Calculated properties

DFT-PBEsol gives Ar interstitial migration in zinc-blende GaAs (path: the lowest for long-range travel, charge 0) an activation energy for migration of 0.94 eV.

DFT-r2SCAN predicts that an In atom (bonded to 5 O; to 6 O without the defect; 3.63 Å from the defect) at an O vacancy holding one H (charge +1; as H on metal; the missing O was bonded to 1 In and 3 Zn; nearest metals Zn at 2.0 Å, In at 2.2 Å, Zn at 2.3 Å, In at 3.0 Å and Zn at 3.1 Å) in amorphous In-Zn oxide (In:Zn = 1:1) (remark: not checked against measurements; a learned potential made the glass; includes a lasting rearrangement of the glass; without the cell's charged background, about 0.2 eV higher per unit of positive charge; with the core hole its sign may differ) has an initial-state In 1s core-level shift (CLS) from the mean In binding energy in the defect-free film of -0.23 eV and an initial-state indium 1s core-electron binding energy minus that of the same atom without the defect of 0.19 eV.